Task: estimate the r²SCAN result for trigonal Mn31Si12 [P321].
Answer: total magnetic moment per atom 0.06 μ_B/atom

Task: estimate the r²SCAN result for hexagonal Ni6MnSb [P-6m2].
Answer: total magnetic moment per atom 0.82 μ_B/atom

Q: What does r²SCAN+U give for monoclinic FeKAsF6 [C2]?
A: The total magnetic moment per atom is 0.44 μ_B/atom.

Q: What does r²SCAN give for cubic InMg23Ba6 [Fm-3m]?
A: The total magnetic moment per atom is 0.05 μ_B/atom.

Q: What does r²SCAN give for orthorhombic VGdB4 [Pbam]?
A: The total magnetic moment per atom is 1.15 μ_B/atom.

Q: What does r²SCAN give for orthorhombic CrLaC2 [Amm2]?
A: The total magnetic moment per atom is 0.00 μ_B/atom.

Task: estimate the r²SCAN result for orthorhombic InPd4Ti3 [Pmma].
Answer: total magnetic moment per atom 0.33 μ_B/atom

Task: estimate the r²SCAN+rVV10 result for rhombohedral OsAg2Cl6 [R-3].
Answer: total magnetic moment per atom 0.00 μ_B/atom